At the r2SCAN level, Tl2PbO4 (Fd-3m) shows a nearest-neighbour bond length d(Tl–O) of 2.30 Å and a nearest-neighbour bond length d(Pb–O) of 2.37 Å.

According to r²SCAN+rVV10, Ni2VTe3 (P21/m) has a shortest Ni–Ni bond length of 2.47 Å, a nearest-neighbour bond length d(Ni–Te) of 2.49 Å and a nearest-neighbour bond length d(Ni–V) of 2.56 Å.

According to r2SCAN, EuFeOsP2 (I-4m2) has a nearest-neighbour bond length d(Fe–P) of 2.30 Å, a nearest-neighbour bond length d(Os–P) of 2.30 Å and a nearest-neighbour bond length d(Eu–P) of 3.18 Å.

According to r²SCAN+rVV10, LiTl3Ga2I6 (C2/m) has a nearest-neighbour bond length d(Li–I) of 3.03 Å, a nearest-neighbour bond length d(Ga–I) of 3.24 Å and a nearest-neighbour bond length d(Tl–I) of 3.42 Å.